{"formula": "InYAl2N4", "sg": "P-42m", "case": "neutral Y vacancy, 32-atom cell", "xc": "DFT-HSE06", "calculated energy gap between occupied and unoccupied states [eV]": 0.715, "net spin magnetisation per cell [μB]": 3, "largest atomic spin magnetic moment [μB]": 0.493}